Ta2NiGe (P-1) was studied in r2SCAN meta-GGA, where its mean Bader charge (Ta) equals 0.95 e, its mean Bader charge (Ni) equals -0.97 e and its mean Bader charge (Ge) equals -0.93 e.
Within r²SCAN+U+rVV10, RbNaCo2Cl6 (C2/c) is found to have a mean Bader charge (Rb) of 0.87 e, a mean Bader charge (Na) of 0.90 e, a mean Bader charge (Co) of 1.22 e and a mean Bader charge (Cl) of -0.70 e.
SrScAs (P4/nmm) was studied in r²SCAN+rVV10, where its mean Bader charge (Sr) equals 1.12 e, its mean Bader charge (Sc) equals 1.18 e and its mean Bader charge (As) equals -2.30 e.
Within r2SCAN meta-GGA, FeGa2Se4 (I-4) is found to have a mean Bader charge (Fe) of 0.96 e, a mean Bader charge (Ga) of 1.07 e and a mean Bader charge (Se) of -0.78 e.
La2MgNi4Si3 (P-4m2) was studied in r2SCAN meta-GGA, where its mean Bader charge (La) equals 1.48 e, its mean Bader charge (Mg) equals 1.49 e, its mean Bader charge (Ni) equals -0.79 e and its mean Bader charge (Si) equals -0.42 e.
BaCaBi (I4/mmm) was studied in r²SCAN+rVV10, where its mean Bader charge (Ba) equals 1.19 e, its mean Bader charge (Ca) equals 1.18 e and its mean Bader charge (Bi) equals -2.01 e.
Within r²SCAN+rVV10, TlAg2RhCl8 (P2/m) is found to have a mean Bader charge (Tl) of 1.32 e, a mean Bader charge (Ag) of 0.68 e, a mean Bader charge (Rh) of 1.02 e and a mean Bader charge (Cl) of -0.46 e.
Within r²SCAN+rVV10, C3H5NO3 (P2_1/c) is found to have a mean Bader charge (C) of 1.19 e, a mean Bader charge (H) of 0.30 e, a mean Bader charge (O) of -1.25 e and a mean Bader charge (N) of -1.32 e.
LiMgRhF6 (P4_2nm) was studied in r2SCAN meta-GGA, where its mean Bader charge (Li) equals 0.92 e, its mean Bader charge (Mg) equals 1.80 e, its mean Bader charge (Rh) equals 1.69 e and its mean Bader charge (F) equals -0.74 e.
NH4CuWSe4 (P1) was studied in r²SCAN+rVV10, where its mean Bader charge (N) equals -1.14 e, its mean Bader charge (H) equals 0.48 e, its mean Bader charge (Cu) equals 0.37 e, its mean Bader charge (W) equals 1.41 e and its mean Bader charge (Se) equals -0.64 e.
Within r²SCAN+rVV10, Tl2SnTeS5 (Cmc2_1) is found to have a mean Bader charge (Tl) of 0.64 e, a mean Bader charge (Sn) of 1.54 e, a mean Bader charge (Te) of 1.20 e and a mean Bader charge (S) of -0.81 e.
K5Ce2(SO4)6·H2O (Cc) was studied in r²SCAN+U, where its mean Bader charge (K) equals 0.90 e, its mean Bader charge (Ce) equals 2.51 e, its mean Bader charge (H) equals 0.61 e, its mean Bader charge (S) equals 4.08 e and its mean Bader charge (O) equals -1.41 e.
CaAuSi2 (P21/m) was studied in r2SCAN meta-GGA, where its mean Bader charge (Ca) equals 1.41 e, its mean Bader charge (Au) equals -1.09 e and its mean Bader charge (Si) equals -0.16 e.
Within r2SCAN meta-GGA, RuPdAl2 (P4/mmm) is found to have a mean Bader charge (Ru) of -2.47 e, a mean Bader charge (Pd) of -1.53 e and a mean Bader charge (Al) of 2.00 e.
SmIrSi3 (I4mm) was studied in r2SCAN meta-GGA, where its mean Bader charge (Sm) equals 1.64 e, its mean Bader charge (Ir) equals -2.51 e and its mean Bader charge (Si) equals 0.29 e.
Sc2S3 (C2/c) was studied in r2SCAN meta-GGA, where its mean Bader charge (Sc) equals 1.88 e and its mean Bader charge (S) equals -1.25 e.
Within r2SCAN meta-GGA, ZrPo (P6_3/mmc) is found to have a mean Bader charge (Zr) of 1.23 e and a mean Bader charge (Po) of -1.23 e.
Within r2SCAN meta-GGA, Ba2IrAu (P2_1/m) is found to have a mean Bader charge (Ba) of 1.18 e, a mean Bader charge (Ir) of -1.27 e and a mean Bader charge (Au) of -1.09 e.
LaZrIn2 (P4/mmm) was studied in r2SCAN meta-GGA, where its mean Bader charge (La) equals 0.96 e, its mean Bader charge (Zr) equals 0.91 e and its mean Bader charge (In) equals -0.94 e.
Rb3KNa2Br6 (C2/m) was studied in r²SCAN+rVV10, where its mean Bader charge (Rb) equals 0.83 e, its mean Bader charge (K) equals 0.83 e, its mean Bader charge (Na) equals 0.89 e and its mean Bader charge (Br) equals -0.85 e.
Sc6Ni5Cu (Cmmm) was studied in r2SCAN meta-GGA, where its mean Bader charge (Sc) equals 1.49 e, its mean Bader charge (Ni) equals -1.52 e and its mean Bader charge (Cu) equals -1.31 e.
Within r2SCAN meta-GGA, Ca4RuZn (C2/c) is found to have a mean Bader charge (Ca) of 1.14 e, a mean Bader charge (Ru) of -2.52 e and a mean Bader charge (Zn) of -2.05 e.
NaUO(PO4) (C2/c) was studied in r²SCAN+U, where its mean Bader charge (Na) equals 0.91 e, its mean Bader charge (U) equals 2.67 e, its mean Bader charge (P) equals 3.87 e and its mean Bader charge (O) equals -1.49 e.
Rb2TiCl5F (I4mm) was studied in r²SCAN+rVV10, where its mean Bader charge (Rb) equals 0.88 e, its mean Bader charge (Ti) equals 2.20 e, its mean Bader charge (Cl) equals -0.66 e and its mean Bader charge (F) equals -0.67 e.
Ra2Ru7O18 (P-1) was studied in r2SCAN meta-GGA, where its mean Bader charge (Ra) equals 1.72 e, its mean Bader charge (Ru) equals 2.00 e and its mean Bader charge (O) equals -0.97 e.
Within r²SCAN+rVV10, BaAg2BiAs (P4/nmm) is found to have a mean Bader charge (Ba) of 1.33 e, a mean Bader charge (Ag) of -0.14 e, a mean Bader charge (Bi) of -0.20 e and a mean Bader charge (As) of -0.84 e.
Within r2SCAN meta-GGA, La2ScPt3Ge4 (P-4m2) is found to have a mean Bader charge (La) of 1.62 e, a mean Bader charge (Sc) of 1.55 e, a mean Bader charge (Pt) of -1.32 e and a mean Bader charge (Ge) of -0.21 e.
Ba3ZnON2 (P4/mmm) was studied in r2SCAN meta-GGA, where its mean Bader charge (Ba) equals 1.41 e, its mean Bader charge (Zn) equals 0.52 e, its mean Bader charge (O) equals -1.46 e and its mean Bader charge (N) equals -1.65 e.
Within r2SCAN meta-GGA, fluorite CaF2 is found to have a mean Bader charge (Ca) of 1.69 e and a mean Bader charge (F) of -0.85 e.
Within r2SCAN meta-GGA, NaCl-type CdS is found to have a mean Bader charge (Cd) of 1.03 e and a mean Bader charge (S) of -1.03 e.
Within r2SCAN meta-GGA, Ba5TaN5 (Pbcm) is found to have a mean Bader charge (Ba) of 1.33 e, a mean Bader charge (Ta) of 2.28 e and a mean Bader charge (N) of -1.78 e.
Within r2SCAN meta-GGA, Y4Rh2Zn5 (P2/m) is found to have a mean Bader charge (Y) of 1.58 e, a mean Bader charge (Rh) of -1.57 e and a mean Bader charge (Zn) of -0.64 e.